Calculated properties

crystal & symmetry & system & method & remark & result \\
\hline
single gold atom supported on bare m-ZrO$_2$(-111) & - & - & transition-state theory on rev-vdW-DF2 with r²SCAN+rVV10's prefactor & the same calculation in r2SCAN+rVV10 missed its lab check on barriers & rate constant k$_{hop}$(25 °C) per path, second easiest direction 150000 s⁻¹; rate constant k$_{hop}$(100 °C) per path, second easiest direction 4.2e+06 s⁻¹; rate constant k$_{hop}$(250 °C) per path, second easiest direction 1.9e+08 s⁻¹; rate constant k$_{hop}$(400 °C) per path, second easiest direction 1.5e+09 s⁻¹ \\
β-Si$_3$N$_4$(0001) surface with NH$_2$ and NH densities of 6.0 and 6.0 nm⁻², then with 0.7 nm⁻² of HF added & - & recoil ejection of SiF(NH2) from the surface, SiF(NH$_2$) with 2 Si-N bonds to the surface given 13.35 eV of translational energy straight out along the normal, its Si starting 1.57 Å under the highest atom, single run in a 1.50 nm² cell at 0 K & r²SCAN molecular dynamics & may be off, as the trajectory didn't conserve energy well & SiF(NH)(NH$_2$) desorption angle, measured from the normal as it comes clear 59 degrees; translational kinetic energy of SiF(NH)(NH$_2$) parallel to the surface at the moment of escape 1.13 eV; kinetic energy of the SiF(NH)(NH$_2$) group about its centre of mass as it comes free 0.57 eV; kinetic energy of the substrate when the SiF(NH)(NH$_2$) group clears the surface 2.32 eV; maximum slab-atom displacement d$_{max}$ as the SiF(NH)(NH$_2$) clears the surface 2.27 Å \\
(001)-oriented SrTiO$_3$/SrHfO$_3$ perovskite superlattice & - & 3/1 superlattice, fully relaxed, space group Pc, pseudocubic axes with a ≤ b & PBEsol on r²SCAN+rVV10 geometries & not checked against measurements; its symmetry isn't settled & average a-axis dynamical effective charge of strontium 2.53 e; avg. Sr Born effective charge (BEC, bb component) 2.53 e; average Born effective charge of Sr along the c axis 2.58 e; average a-axis dynamical effective charge of titanium 6.63 e; avg. Ti Born effective charge (BEC, bb component) 6.63 e; average Born effective charge of Ti along the c axis 6.60 e \\
polar Pca2₁ Hf$_{0.5}$Zr$_{0.5}$O$_2$ with cation-site fractions of 9.38% Y and 9.38% V & - & zero stress, one Hf$_{13}$Zr$_{13}$Y$_3$V$_3$O$_{64}$ special quasirandom structure (SQS) & r²SCAN+rVV10 & the polar phase is strongly distorted & mass per unit volume 7.528 g/cm3; effective phonon frequency of the polar modes 251 1/cm \\
amorphous In-Ga oxide (In:Ga = 1:1) & - & O atom (bonded to 1 In and 2 Ga at 1.83 to 2.20 Å), defect-free, quenched sample 5 & r²SCAN with semicore states & such values missed their lab check; a learned potential made the glass & oxygen-17 quadrupolar coupling C_Q 4.89 MHz \\
an N dangling bond (backed by two Si) with added H near the interface of Si3N4 on the polar faces of Al0.25Ga0.75N & - & 1.8 Å into the amorphous Si3N4 from interface 2, the N face, (000-1), of Al0.25Ga0.75N against Si3N4 & HSE06 & one site in one model; a lower structure may be missing; not checked against measurements & E$_{bind}$(H) referenced to H interstitial 5.7 Å deep in a-Si$_3$N$_4$, E$_F$ = E$_V$ of Al$_{0.25}$Ga$_{0.75}$N, positive for binding 0.16 eV; H passivation (binding) energy vs. interstitial H at 5.7 Å depth in amorphous Si$_3$N$_4$, E$_F$ − E$_V$ = E$_g$/2 in Al$_{0.25}$Ga$_{0.75}$N, positive if bound 1.79 eV \\
CH$_3$ on Al/Ni-terminated NiAl(110) + 1.2 iPr-dad/nm² precoverage & - & 1.64 nm² cell, iPr-dad: 1,4-diisopropyl-1,4-diazabutadiene & RPBE//rev-vdW-DF2 & the same calculation in rev-vdW-DF2 missed its lab check on clean surfaces; the clean surface's cell may differ in width & change in adsorbate binding energy from the clean surface (positive = weakened, negative = strengthened) 0.11 eV \\
protonolysis channel of the gas-phase YCl$_3$ + HN(CH$_3$)$_2$ reaction leading to Y(N(CH$_3$)$_2$)Cl$_2$ + HCl & - & - & PW6B95-D3(BJ)//ωB97X-D3(BJ) & the same calculation in ωB97M-V missed its lab check on transition metals' reaction enthalpies & ΔH$_{rxn}$ at 298 K 106.3 kJ mol⁻¹ \\
Ge(100)-(2×1) with every dimer capped by one OH and one H, the OH groups aligned on one side of the row & - & Si atom (in Cl2HSi; bonded to H and 2 Cl, and to O of the surface) of reacted SiH2Cl2 (split into Cl2H2OSi (with OH from the slab, with no bond to the surface) and H (on Ge)), at a coverage of 0.78/nm² & PBEsol ΔSCF on r²SCAN+rVV10 geometries & its lab check passed, but had no case like this; other products may be lower & Si 2p3/2 binding energy (referenced to the vacuum level of the adsorbate-free surface, calibrated to one measured line) 107.47 eV \\
amorphous InGaZnO4 & - & reaction In-O + HBr → In-Br + H-O of one molecule with one In-O bond, at one 2.08 Å bond picked as typical, with the attacked In bonded to 6 O, and the leaving O to 2 Ga and 2 In at angles of 104°, 122° and 131° to the bond, in the product & r²SCAN+rVV10 & a learned potential made the glass; other bonds change too; the molecule falls apart with no barrier; the attacked bond doesn't fully break & partial charge of the attacked indium from Bader analysis 1.89 e; net atomic charge of the leaving O from Bader analysis -1.32 e; Bader charge of the bromine from the molecule -0.63 e; AIM charge on the hydrogen atom being transferred 0.63 e \\
α-cristobalite SiO$_2$(101) surface with 4.9 single silanol groups per nm² & - & band of the C-C stretch of CH bonded to two C and Hf (mixed with the bend of CH bonded to two C and Hf; the higher in wavenumber of 2 such; 4 modes per cell) at the reacting site after the step O-H* + HfCp2Cl2 → O-Hf(C5H5)2Cl* + HCl, 1.6 nm² surface cell & rev-vdW-DF2 & the product may have lower forms & d$_{avg}$ of the bonds involved in the stretching mode 1.421 Å \\
a-Ga$_2$O$_3$ & - & Ga atom (neighbours O at 1.83, 1.94, 2.03 and 2.06 Å; H at 1.62 Å; nearest metal Ga at 3.06 Å; 1.62 Å from the defect) at an O vacancy holding two H (charge 0; as two H on metals; the missing O was bonded to 3 Ga; nearest metals Ga at 1.6 Å, Ga at 2.0 Å, Ga at 2.1 Å, Ga at 3.0 Å and Ga at 3.6 Å) & LAK on r²SCAN geometries & such values missed their lab check; a learned potential made the glass & ⁷¹Ga quadrupolar coupling constant C_Q -35.2 MHz; electric-field-gradient (EFG) asymmetry η 0.31 \\
monoclinic HfO$_2$ & #14 & titanium dopant on a hafnium site next to a missing oxygen atom, O site surrounded by 4 Hf atoms averaging 2.20 Å away, m$_{tot}$(q = -1) = 1 μB, m$_{tot}$(q = -2) = 2 μB & DD-r²SCAN & such values missed their lab check & E$_{em}$^vert (e⁻ capture, initial q = -1) 0.18 eV; vertical defect-to-conduction-band transition energy, initial charge -2 1.87 eV \\
4H-SiC(0001), with one OH on each top Si atom & - & reaction O-H* + ZnEt2 → O-ZnEt* + C2H6 (first ligand exchange), 0.98 nm² cell & rev-vdW-DF2//r²SCAN+rVV10 & not checked against measurements; on the hexagonally stacked one of this polytype's two terraces & reactant adsorption energy (negative if bound) -0.42 eV; ΔE$_{rxn}$ (separated reactants → separated products) -1.56 eV; reaction energy from isolated reactants to adsorbed products (before desorption) -1.79 eV; volatile by-product desorption energy 0.23 eV \\
(2×2) phase of fcc-site O on Ir(111) at 1/4 ML coverage & - & C atom (bonded to H, 2 C and Ir; one of 7 alike) of intact adsorbed (1,5-cyclooctadiene)(ethylcyclopentadienyl)iridium, at a coverage of 0.98/nm² & RPBE ΔSCF on r²SCAN+rVV10 geometries & its lab check passed, but had no case like this; the hole is probably overscreened in this small cell; a charge-transfer final state, so the main line may lie higher & C 1s binding energy (referenced to the Fermi level, calibrated to one measured line) 284.67 eV \\
SiH$_3$CH$_3$* → CH$_3$* + SiH$_3$* step on a mixed Co/Si-terminated CoSi(100) slab carrying 3.4 co-adsorbed CH$_2$CHCH$_2$ per nm² & - & supercell area of 1.17 nm² & optB88-vdW//rev-vdW-DF2 & not checked against measurements; the layer rearranges into a higher form than its reference, and a lower one may exist & surface reaction energy ΔE, each adsorbate in its own cell 0.35 eV \\
layered hexagonal phase of Al$_{0.75}$Sc$_{0.25}$N with hafnium on 6.25% of the cation sites and a compensating cation-vacancy concentration of 2.08% of those sites, constrained to stay flat & - & Al$_{32}$Sc$_{12}$Hf$_3$N$_{48}$ SQS supercell, one configuration, coherent with wurtzite (0001) at +2% biaxial strain & HSE06 on r²SCAN+rVV10 geometries & this method missed its lab check & calculated energy band gap (counting any defect levels) 2.77 eV \\
the gas-phase protolysis MoCl5 + HBr → MoBrCl4 + HCl & - & - & ωB97X-D3(BJ) & - & Mo–Cl interatomic distance for the bond that reacts in the first reactant 2.28 Å; Mayer bond order of the first reactant's reacting molybdenum–chlorine bond 1.13; Hirshfeld atomic charge on molybdenum in reactant 1 0.65 e; d(H–Br) of the reacting bond in the second reactant 1.42 Å; Mayer bond order (MBO) of the reactive H–Br bond in the second reactant 0.99 \\
hydroxyl-covered (0001) face of alpha-Al$_2$O$_3$ with 15.3 bridged OH groups/nm² & - & band of the twist of CH2 bonded to C and Si (mixed with the rock of CH3 bonded to C; one mode per cell) at the reacting site after the step O-H* + Si(nPr)Cl3 → O-Si(nPr)Cl2* + HCl, 1.4 nm² surface cell & PBEsol & such values missed their lab check in r2SCAN+rVV10; the product may have lower forms & harmonic frequency 983 1/cm \\
an O vacancy with 2 La in place of 2 Hf beside it near the interface of amorphous HfO2 on amorphous InGaZnO4 & - & 5.7 Å into the amorphous HfO2 from interface 1 & TASK & one site in one model; a metastable level in HSE06; involves a charge at which the stack's own anions bond to each other; the same calculation in HSE06 missed its lab check & (+2/+1) charge transition level above the VBM of amorphous InGaZnO$_4$ 1.33 eV \\
amorphous oxide of In and Ga in the atomic ratio 1:2 & - & In atom (bonded to 5 O; 3.81 Å from the defect) at an O vacancy (charge +2; the missing O was bonded to 1 In and 2 Ga; nearest metals Ga at 2.0 Å, Ga at 2.1 Å, In at 2.2 Å, Ga at 3.3 Å and Ga at 3.5 Å) & HSE06 on r²SCAN geometries & such values missed their lab check, which had only other elements; a learned potential made the glass & C_Q (e²qQ/h) of ¹¹⁵In -199 MHz \\
VN & Fm-3m & in tension along [100], other stresses relaxed & r2SCAN & in r2SCAN the structure is unstable, or nearly so, even before it's strained; run without spin, though a magnetic state lies lower at the highest stress & transverse strain ε_[010] under an applied tensile strain of 1% -0.2 %; transverse strain ε_[010] under an applied tensile strain of 2.5% -0.5 %; transverse strain ε_[010] under an applied tensile strain of 5% -0.9 %; transverse strain ε_[010] under an applied tensile strain of 7.5% -1.4 %; transverse strain ε_[010] under an applied tensile strain of 10% -1.8 %; transverse strain ε_[010] under an applied tensile strain of 12.5% -2.1 % \\
SiH$_2$I adsorbed on Ru/Si-terminated CsCl-type RuSi(110) precovered with 7.2 Cl per nm² & - & supercell area of 0.97 nm² & r²SCAN+rVV10//rev-vdW-DF2 & the same calculation in rev-vdW-DF2 missed its lab check on clean surfaces; the surface itself rearranges; the layer rearranges into a higher form than its reference, and a lower one may exist & formation energy E$_f$ with respect to gaseous SiH$_4$, HI and H$_2$ -1.54 eV; change in adsorbate binding energy from the clean surface (positive = weakened, negative = strengthened) 0.88 eV \\
Mo(NH$_3$)(CO)$_6$* → Mo(NH$_3$)(CO)$_5$* + CO* on the Mo/N-terminated β-Mo$_2$N(001) surface & - & - & harmonic transition-state theory on optB88-vdW//rev-vdW-DF2 & the same calculation in rev-vdW-DF2 missed its lab check on barriers; the path may rise further; only an estimate, as no saddle converged & log10 of the forward rate constant in s⁻¹ at 200 °C 12.2; log10 of the forward rate constant in s⁻¹ at 300 °C 12.2; log10 of the forward rate constant in s⁻¹ at 400 °C 12.2; log10 k$_b$ (s⁻¹ per site, unit coverages) at 300 °C -11.6 \\